Compound, Symmetry, System, Method, Remark, Result
In3Ga3P2As2Sb2, Pmn21, 2 + 2 superlattice, PET-MAD-S 1.6+D3(BJ) (machine-learned potential), -, elastic Debye temperature θD 268.9 K
moly disulfide (MoS₂), -, "freestanding sheet, untwisted bilayer, S facing a hollow of the other layer", rev-vdW-DF2, doubtful, conduction band minimum below the vacuum level 4.38 eV
BiSbSeTe₂, -, "freestanding sheet, bilayer, 0° twist, Te atop Sb", r2SCAN+D3(BJ), doubtful, conduction band minimum below the vacuum level 4.35 eV
NTiZr, "Pmn2₁, No. 31", -, r²SCAN, -, electronic DOS in a window of about ±0.4 eV centered on the Fermi energy 0.481 states/eV per atom